DFT (r2SCAN) run on Mg2PtIn intermetallic (No. 123) finished: imaginary part of the dielectric constant due to interband transitions at 0.5 eV = 43, imaginary part of the dielectric constant due to interband transitions at 0.75 eV = 73, imaginary part of the dielectric constant due to interband transitions at 1 eV = 60, imaginary part of the dielectric constant due to interband transitions at 1.25 eV = 37, imaginary part of the dielectric constant due to interband transitions at 1.5 eV = 23, imaginary part of the dielectric constant due to interband transitions at 2 eV = 13